Computed values

formula	space group	case	functional	remark	result
NbTi5Si6	Immm	Al substituting for Si (site 1 of 3), 1 in 12	SOGGA	-	electronic density of states near the Fermi level (within about 0.4 eV) 0.598 states/eV per atom
Rh₄Pt	No. 87	(110) face, thickness t = 8.5 Å	DFT-r2SCAN	-	work function Φ 4.7 eV
epsilon-W₂C	-	(11-20) face, thickness t = 7.8 Å	r²SCAN+SOC	doubtful: it includes the strain energy of another functional's geometry	surface formation energy 3.4 J/m²
Sr₂PtNSb	No. 123	In at the Sb position, 1/6 substitution	DFT-r2SCAN	-	electronic density of states near the Fermi level (within about 0.4 eV) 0.297 states/eV per atom
CaMg₄Ir	No. 51	neutral Ir vacancy defect, 24-atom host supercell	mBEEF	-	electronic density of states near the Fermi level (within about 0.4 eV) 0.519 states/eV per atom
HgGa₄P₄Se	No. 8	Sn at the P position (site 1 of 4), 1/12 substitution	DFT-r2SCAN	-	theoretical widest gap in the density of states around E_F 0.763 eV; theoretical occupied-unoccupied gap 0.000 eV
InGa₅P₆	No. 25	neutral P vacancy defect (site 1 of 4), relative to the pure elements, supercell of 24 atoms	WC	doubtful: it includes the strain energy of another functional's geometry	defect formation energy 3.2 eV
B2 VRu	-	Al at the vanadium position, 1/16 substitution	DFT-HSE06	-	substitution energy E_sub -2.5 eV